Computed values

* gallium(III) arsenide in F-43m, #216, C on As's site at the Ga core of the perfect 60° dislocation, Burgers vector 1/2⟨110⟩, line along ⟨110⟩, glide plane (111), core structure: glide set, with a 5/7 ring and a single period, one defect per 16.0 Å of line: DFT-r2SCAN (remark: this method missed its lab check in Si; includes the potential of a charged line, which depends on the cell) defect–dislocation interaction energy, attraction counted as positive, Fermi energy 0.16 eV above the valence band edge 0.69 eV, defect–dislocation interaction energy, attraction counted as positive, Fermi energy 0.72 eV above the valence band edge 0.69 eV
* amorphous multicomponent oxide with In, Ga and Zn cations in a mole ratio of 5:1:3, In atom (with a share of the trapped electrons; neighbours O at 2.09, 2.12 and 2.24 Å; nearest metal In at 2.98 Å; 1.62 Å from the defect) at an O vacancy (charge 0; the missing O was bonded to 2 In, 1 Ga and 1 Zn; nearest metals In at 1.6 Å, In at 2.0 Å, Zn at 2.5 Å, Ga at 2.8 Å and Zn at 3.6 Å): DFT-r2SCAN (remark: not checked against measurements; a learned potential made the glass; with the core hole its sign may differ) In 1s XPS binding energy shift (initial-state approximation) referenced to the mean of all In sites in the defect-free film 0.14 eV, In 1s binding energy shift without final-state effects, relative to the same atom in the absence of the defect 0.28 eV
* SiMe3(OEt) adsorbed on TiN(111), with a full layer of NH in the places of the next N, non-dissociative adsorption, θ = 1.08 nm⁻²: r2SCAN+rVV10 (remark: an idealized termination) Bader net charge on the adsorbed molecule or its fragments -0.01 e, change in surface work function due to the adsorbate -0.15 eV
* complexation reaction [Ta(O2)(OH)3(H2O)2] + H2O2 ⇌ [Ta(O2)2(OH)(H2O)3] + H2O in aqueous medium, ligand, in any protonation state: peroxide: ωB97M-V/C-PCM//B3LYP-D4 with no outer waters (remark: not checked against measurements, and ωB97M-V/SMD's mean absolute error on binding constants is 8.1 log units) decimal logarithm of the equilibrium constant K at 25 °C -0.9
* polar orthorhombic (Pca21) ZrO2 with Ga on 3.12% of the cation sites and Nb on 3.12% of the cation sites, stress-free, one quasi-random Zr30GaNbO64 cell: DFT (LDA) (remark: not checked against measurements) lattice parameter a 5.211 angstrom, lattice constant b 5.004 angstrom, unit-cell dimension along the c axis 5.022 angstrom
* bare ruthenium(0001), reaction [C7H5O]* + Ru(tmm)(CO)3 → [C7H5O]Ru(tmm)(CO)2* + CO (Ru(tmm)(CO)3 = tricarbonyl(trimethylenemethane)ruthenium) at a full inhibitor layer of benzaldehyde (bound by benzaldehyde → C7H5O* + ½ H2; 2.5 per nm²), slab cell with a surface area of 1.57 nm²: r2SCAN+rVV10 (remark: an unconfirmed saddle) Bader partial charge on the reacting O atom in the transition-state structure -1.17 e, Bader partial charge on the reacting Ru atom in the transition-state structure 0.87 e, Bader partial charge on the reacting C atom in the transition-state structure 1.14 e
* hydrogenated amorphous silicon carbonitride (SiCN:H) with 39% H (modelled as Si36N22C28H54), reaction Si-H + CH3OH → Si-OCH3 + H2 of one molecule with one Si-H bond, at one 1.49 Å bond picked as typical, with the attacked Si bonded to 2 H and 2 C, and the leaving H to 1 Si, with the molecule beside it, before it reacts: r2SCAN+rVV10 (remark: the glass is a bond-switching model) Bader effective charge of the Si being attacked 2.71 e, QTAIM charge of the leaving H atom -0.67 e, Bader charge on the O atom of the molecule -1.17 e, QTAIM charge of the transferred H atom 0.59 e
* amorphous multicomponent oxide with In, Ga and Zn cations in a mole ratio of 1:3:2, Zn atom (bonded to 5 O; to 4 O without the defect; 3.07 Å from the defect) at an O vacancy holding two H (charge 0; as two H on metals; the missing O was bonded to 1 Ga and 3 Zn; nearest metals Ga at 1.8 Å, Zn at 2.0 Å, Zn at 2.2 Å, Zn at 2.2 Å and Ga at 3.0 Å): HSE06 on r2SCAN geometries (remark: such values missed their lab check; a learned potential made the glass) zinc-67 quadrupolar coupling C_Q -18.5 MHz
* gaseous GaMe2(NiPr2), name: (diisopropylamido)dimethylgallium: ωB97X-D3(BJ) distance from the gallium centre to a ligand carbon atom 1.971 angstrom, distance between Ga and N 1.833 angstrom, carbon–gallium–carbon angle 122 deg, narrowest C–Ga–N angle 116 deg, maximum C-Ga-N angle 122 deg
* BaHg2Tl2 in P4_2/mnm, #136, structure optimized with r2SCAN: r2SCAN + Boltzmann transport with a constant mean free path (remark: this method missed its lab check; the mean Hall coefficient's sign depends on the scattering that is assumed; the bands' parts of the mean Hall coefficient nearly cancel, so unequal scattering could change even its sign) low-field ordinary Hall constant at 295 K for a field applied along the a direction (positive if hole-like) -3.85 ×10⁻¹⁰ m³/C, ordinary Hall resistivity per unit field ρH/B at 295 K for weak B along c (negative for electron-like conduction) 8.73 ×10⁻¹⁰ m³/C, ordinary ⟨RH⟩ (295 K, B → 0, orientation average) 0.343 ×10⁻¹⁰ m³/C
* hydrolytic Si–N scission mediated by aqueous H3PO4 in a Si(NH2)2(OH)-NHSiH3 cluster representing silicon nitride, 3 extra explicit H2O, [etchant] = 1 M, associative pathway: ωB97M-V/SMD//B3LYP-D4 (remark: this method missed its lab check) Gibbs free energy of association of the separated reactants into the reactant complex at 25 °C -6.7 kJ/mol, ΔG(INT1, adduct) at 25 °C relative to separated reactants -41.3 kJ/mol, Gibbs free energy of TS2 (2 H transfers) relative to the separated reactants at 25 °C -24.1 kJ/mol, Gibbs energy ΔG of the 2nd intermediate (addition complex) relative to the infinitely separated reactants at 25 °C -60.5 kJ/mol, ΔG(isolated reactants → TS3) at 25 °C with the Si-O bond forming in TS3 -27.0 kJ/mol, relative free energy ΔG of the adduct INT3 at 25 °C with the separated reactants as reference -36.8 kJ/mol
* polar orthorhombic (Pca21) ZrO2 with Ga on 6.25% of the cation sites and compensating vacancies on 1.56% of the O sites, (001) film at 0% biaxial strain, one quasi-random Zr30Ga2O63 cell: DFT-PBEsol (remark: not checked against measurements) computed E_gap (counting any defect levels) 3.57 eV
* dissociative ionization of gaseous MgH by electron impact to give Mg + H⁺ + 2 e⁻: ωB97M-V//ωB97X-D3(BJ) (remark: not checked against measurements) minimum energy thermochemically required for the reaction at 0 K 14.61 eV
* aqueous Si–N bond cleavage by OH⁻ at a Si(NH2)-NH corner site of the Si4(NH)6 cage model of silicon nitride (other corners H-terminated), 3 extra explicit H2O, [etchant] = 1 M, associative pathway: LC-ωPBE-D3(BJ)/SMD//B3LYP-D4 (remark: this method missed its lab check; the change with temperature is unreliable; ωB97M-V's Si-N barriers are far below those from measured etch rates) decadic logarithm of the Eyring–Polanyi rate per bond in s⁻¹ at 80 °C with etchant at 1 mol dm⁻³ 3.0
* reaction BOCl2(g) → BCl2(g) + O(g): PBE0-D3(BJ)//ωB97X-D3(BJ) (remark: not checked against measurements) bond dissociation energy at 0 K 5.77 eV
* adsorbate-free α-Al2O3(0001), ordered monolayer of the amine C6H7N (R-NH2 → RNH2*, R = phenyl), grafting density 5.11 molecules/nm², 2 per simulation cell: BEEF-vdW on rev-vdW-DF2 geometries (remark: not checked against measurements) average reaction energy per adsorbate (uncoated surface and gas as reference, negative = favourable) -0.95 eV